Calculated properties

Compound	System	Theory	Remark	Result
metal-insulator-metal stack (amorphous Al2O3, Mo(110) electrodes, O excess of 6.2 atoms/nm²)	added Al atom (bonded to 3 O at 1.84 to 1.90 Å and 1 Mo at 2.75 Å; 1.0 Å outside the electrode's outer plane) at Al on Mo's site (1.0 Å outside the electrode's outer plane) in a stack	r2SCAN ΔSCF	atoms' shifts narrowly missed their lab check; one small model of the interface; the stack has a lower, rebuilt form; the oxide's binding energies are probably too high	Al 2p core-electron binding energy (CEBE) from the Fermi level, with one-line calibration to experiment 73.87 eV
Si3N4 with an overlayer of SiO2	added Al atom (bonded to 3 N at 1.84 to 1.91 Å; 2.1 Å into the amorphous Si3N4 from the interface) at a Si dangling bond (backed by three N) with Al in place of the Si (charge -1; spin moment 1 μB; 2.1 Å into the amorphous Si3N4 from the interface) in a stack	HSE06 ΔSCF	atoms' shifts narrowly missed their lab check; one small model of the interface; the mean of any spin-split line	Al 2p photoelectron binding energy Eb (from the a-Si3N4 valence-band top, scale anchored to one experimental line) 70.96 eV